rev-vdW-DF2 run on the reaction IrCp(CO)2(g) + 11/8 O2(g) → Ir(s) + 3/4 CpH(g) + 5/4 CO2(g) + 2 CO(g) + 1/4 H2O(g) (remark: this method missed its lab check, putting depositions too far uphill) finished: electronic reaction energy = -4.52 eV, reaction free energy with each gas at 1 bar (200 °C) = -5.85 eV, reaction free energy with each gas at 1 bar (300 °C) = -6.10 eV, reaction free energy with each gas at 1 bar (400 °C) = -6.36 eV
PBE0-D3(BJ) run on gas-phase reaction In(OtBu)3 + H2S → In(OtBu)2(SH) + tBuOH (remark: not checked against measurements; the reactants first form a complex; the barrier from the reactants' complex may be much higher) finished: activation enthalpy at 298 K (one step, from separated reactants) = -52.0 kJ/mol, activation entropy at 298 K and 1 bar (one step, from separated reactants) = -153 J/(mol K)
ωB97M-V//r2SCAN+rVV10 run on non-crystalline Si3N4 with 4.3 surface NH2 and 4.3 surface NH per square nanometer, reaction Mo(CO)6 → MoC6O6(NH2)* (in which the surface's Si-N bond parts, with what it took from the surface in brackets) at a full inhibitor layer of butyltrihydroxysilane (bound by Si(nBu)(OH)3 + NH2* → SiC4H11O3* + NH3; 3.4 per nm²), less one molecule per cell,, slab cell with a surface area of 1.16 nm² (remark: not checked against measurements; its edge-sharing tetrahedra may be unusually reactive; one patch of a glass that a learned potential made; the reference layer relaxed to a lower form; the slab has a lower form) finished: transition-state energy (relative to the separated reactants) = 1.59 eV, activation barrier (from the adsorbed state) = 2.47 eV, shift of the transition-state energy by the inhibitor (inhibited less uninhibited surface, each at its best site) = 0.42 eV, reaction energy (from the separated reactants to the adsorbed products) = 0.40 eV
CCSD(T)//ωB97X-D3(BJ) run on the gas-phase dissociative ionization e⁻ + InH(NMe2) → InH⁺ + NMe2 + 2 e⁻ (remark: not checked against measurements) finished: thermochemical threshold energy at 0 K = 9.14 eV
HSE06-D3(BJ)//r2SCAN+rVV10 run on amorphous SiO2 with 4.1×10¹⁴ OH/cm², H2O adsorbed on a full inhibitor layer of methanesulfonic acid (bound by MeSO3H + OH* → CH3SO3* + H2O; 3.4 per nm²), slab cell with a surface area of 1.45 nm² (remark: r2SCAN+rVV10 missed its lab check on layers' densities and losses; one patch of a glass that a learned potential made; the slab has a lower form) finished: molecular adsorption energy (negative if bound) = -0.57 eV
RPBE//rev-vdW-DF2 run on reaction of gaseous NbF5 with 13/2 Si2H6(g) to give solid NbSi2, 5/4 SiF4(g) and 39/4 SiH4(g) (remark: this method missed its lab check, putting depositions too far uphill) finished: electronic reaction energy = -3.52 eV, reaction free energy with each gas at 1 bar (200 °C) = -4.89 eV, reaction free energy with each gas at 1 bar (300 °C) = -5.15 eV, reaction free energy with each gas at 1 bar (400 °C) = -5.38 eV
B2GP-PLYP-D3(BJ)//ωB97X-D3(BJ) run on gas-phase dissociative electron attachment e⁻ + MoCp(allyl)(CO) → MoCp(CO) + allyl⁻ (remark: not checked against measurements; a ground state's spin is unsure; spin-contaminated) finished: thermochemical threshold energy at 0 K = 3.16 eV
rev-vdW-DF2//r2SCAN+rVV10 run on Cu native-oxide surrogate, Cu2O(100) with 5.6 bridging OH per square nanometer, inhibitor layer of aniline (bound by aniline + OH* → C6H6N* + H2O), slab cell with a surface area of 1.43 nm² (remark: r2SCAN+rVV10 missed its lab check on layers' densities and losses) finished: reaction energy per added molecule (from 0 to 0.7 per nm²) = -0.23 eV, reaction energy per added molecule (from 0.7 to 1.4 per nm²) = -0.32 eV, reaction energy per added molecule (from 1.4 to 2.1 per nm²) = -0.36 eV, reaction energy per added molecule (from 2.1 to 2.8 per nm²) = -0.47 eV, reaction energy per added molecule (from 2.8 to 3.5 per nm²) = -0.35 eV, reaction energy per added molecule (from 3.5 to 4.2 per nm²) = -0.46 eV
PBEsol ΔSCF on r2SCAN geometries run on monoclinic HfO2, N–vacancy complex (N_{O}–V_{O}), charge +1, on the O site with 3 Hf at 2.04 to 2.14 Å and the O site with 4 Hf at 2.14 to 2.25 Å, atom: Hf with 5 O at 2.05 to 2.25 Å and 1 N at 2.07 Å, 2.1 Å from the defect (remark: such values missed their lab check, which had only other elements; the frozen core may make Hf's shifts 10 to 20% too large) finished: core-level Hf 4f binding-energy shift (relative to the perfect crystal) = -0.15 eV
optB88-vdW//rev-vdW-DF2 run on Mo(CH2CHCH2)(CO)2 on Mo(321) (remark: the same calculation in rev-vdW-DF2 missed its lab check) finished: formation energy (against Mo(s), CH4(g), H2O(g) and H2(g)) = 2.31 eV
ωB97M-V//r2SCAN+rVV10 run on Si(111):Cl with one Cl per top Si, etch step (*Si)3SiCl + HF(g) → (*Si)2SiClF + *SiH (HF breaking the Si-Si back bond), A = 1.15 nm² per surface cell (remark: not checked against measurements; other bonds change too) finished: reaction energy (from the separated reactants to the product) = 0.13 eV
LAK on r2SCAN geometries run on amorphous In-Ga-Zn oxide (In:Ga:Zn = 2:1:2), O atom (bonded to 2 In and 2 Zn at 1.94 to 2.23 Å), defect-free, quenched sample 4 (remark: such values missed their lab check; a learned potential made the glass) finished: quadrupole coupling C_Q of ¹⁷O = 1.52 MHz
ωB97X-D3(BJ) run on gaseous Si(OH)2(OEt)⁻, singlet, anion of: ethoxodihydroxosilicon finished: shortest Si-O distance (center to ligand) = 1.733 Å, longest Si-O distance (center to ligand) = 1.768 Å, smallest O-Si-O angle = 92 degrees, largest O-Si-O angle = 101 degrees
rev-vdW-DF2 run on graphene with an adsorbed Re_6 cluster, no reaction with the surface (remark: the same calculation in r2SCAN+rVV10 missed its lab check) finished: energy of the heaped or upright form less the flat-lying form = -3.57 eV
r2SCAN+rVV10 run on Mg/Hf co-substituted GaN in the layered hexagonal phase, kept flat, with cation-site fractions of 4.17% and 4.17%, respectively, stress-free, Ga44Mg2Hf2N48 SQS supercell, one configuration (remark: not checked against measurements) finished: energy relative to the wurtzite phase = 416.8 meV per formula unit
a collision-limit estimate on CCSD(T)//PBE0-D3(BJ) run on gas-phase reaction Zr(NCO)(NMe2)3 → Zr(NMe2)3 + NCO (remark: not checked against measurements) finished: log10 of an upper bound on the high-pressure rate constant in s⁻¹ (200 °C) = -39.5, log10 of an upper bound on the high-pressure rate constant in s⁻¹ (300 °C) = -29.4, log10 of an upper bound on the high-pressure rate constant in s⁻¹ (400 °C) = -22.2